Simulation summary

At the optB88-vdW//rev-vdW-DF2 level, the reaction ZrBr3* → ZrBr2* + Br* on Al-terminated D023-ZrAl3(110) (remark: this method puts whole depositions too far uphill) shows a surface reaction energy ΔE, each adsorbate in its own cell of -0.25 eV.

According to rev-vdW-DF2, CH3CH2OH* → CH3CHOH* + H* on ethylbenzene-precovered Mo(110) (1.7 molecules/nm²) (1.75 nm² cell, PhEt: ethylbenzene) (remark: not checked against measurements; the search may have missed a lower arrangement of the layer) has a surface reaction energy ΔE, each adsorbate in its own cell of -0.43 eV.

According to rev-vdW-DF2, the reaction Ni(iPr-dad)2* → Ni(CH3CH(CH3)NCHCHNC(CH3)CH3)(iPr-dad)* + H* on Ni/Si-terminated NiSi(010) (axes b < a < c) (iPr-dad: 1,4-diisopropyl-1,4-diazabutadiene) (remark: this method puts whole depositions too far uphill) has a surface reaction energy ΔE, each adsorbate in its own cell of -0.85 eV.

At the optB88-vdW//rev-vdW-DF2 level, the SiH3Cl* → SiH3* + Cl* elementary reaction on Si-terminated TaSi2 ((10-12) facet) with an Cl precoverage of 9.2 per nm² (simulation cell of 1.53 nm² in the surface plane) (remark: not checked against measurements; the surface itself rearranges; the layer rearranges into a lower form than its reference; the layer rearranges into a higher form than its reference, and a lower one may exist; an adsorbed state may be short-lived; the layer has a lower arrangement that the search missed; may include a further rebuilding of the surface; the layer is metastable) shows a surface reaction energy ΔE, each adsorbate in its own cell of 1.56 eV.

According to r2SCAN+rVV10//rev-vdW-DF2, adsorbed NiCl2 + adsorbed Al → adsorbed AlCl + adsorbed NiCl on Al-terminated NiAl(100) (remark: this method puts whole depositions too far uphill) has a surface reaction energy ΔE, each adsorbate in its own cell of 0.30 eV.

According to r2SCAN+rVV10//rev-vdW-DF2, the dissociation step *SiH3SiH → *SiH3 + *SiH on the (0001) facet of Ti5Si3 terminated by both Si and Ti (remark: not checked against measurements; run without spin, with rev-vdW-DF2's change with spin added; the program warned about an electronic state) has a surface reaction energy ΔE, each adsorbate in its own cell of -1.14 eV.

According to r2SCAN+rVV10, the ligand transfer F* + Al(CH3)3 → CH3* + AlF(CH3)2, which hands CH3 to a top Hf atom (originally bonded to 5 F and 3 O; already with 2 CH3 in place of as many F) on F-terminated m-HfO2(-111) (18.3 F nm⁻²) (lateral cell area of 1.31 nm²) (remark: not checked against measurements; a surface atom is also pulled from its site; the starting surface has a lower form; the surface is metastable, as it has a lower form) has a net reaction energy including product desorption, relative to the separated reactants of 1.04 eV, a reaction energy before product desorption, relative to the separated reactants of -1.24 eV and a reaction energy of the product desorption step of 2.28 eV.

At the RPBE//rev-vdW-DF2 level, H2(ads) → 2 H(ads) on Al/Ir-terminated IrAl(110), I precoverage 4.9 nm⁻² (simulation cell of 1.02 nm² in the surface plane) (remark: not checked against measurements; it may split as it lands) shows a surface reaction energy ΔE, each adsorbate in its own cell of -0.39 eV.

According to r2SCAN+rVV10//rev-vdW-DF2, the reaction AlH(N(CH3)2)* → AlH* + N(CH3)2* on Al/Cu-terminated η2-CuAl(001) (axes b < c < a) (remark: this method puts whole depositions too far uphill) has a surface reaction energy ΔE, each adsorbate in its own cell of 0.50 eV.

According to optB88-vdW//rev-vdW-DF2, SiCl3I* → SiCl3* + I* on the Si/Ti-terminated C54-TiSi2(131) surface (lattice parameters a < b < c) (remark: not checked against measurements; an adsorbate has partly split) has a surface reaction energy ΔE, each adsorbate in its own cell of -1.23 eV.

According to rev-vdW-DF2, the reaction Ir(MeCp)(cod)* → Ir(MeCp)* + cod* on Ir(100) (cod: 1,5-cyclooctadiene) (remark: this method puts whole depositions too far uphill) has a surface reaction energy ΔE, each adsorbate in its own cell of -3.52 eV.

At the r2SCAN+rVV10//rev-vdW-DF2 level, the reaction SiH2I2* → SiHI2* + H* on Co/Si-terminated CoSi(100) precovered with 3.2 Me-amd per nm² (1.56 nm² cell, Me-amd: N,N'-dimethylacetamidinate) (remark: not checked against measurements; it may split as it lands; the layer rearranges into a lower form than its reference; the layer has a lower arrangement that the search missed; the slab's lower magnetic state isn't used) shows a surface reaction energy ΔE, each adsorbate in its own cell of -1.10 eV.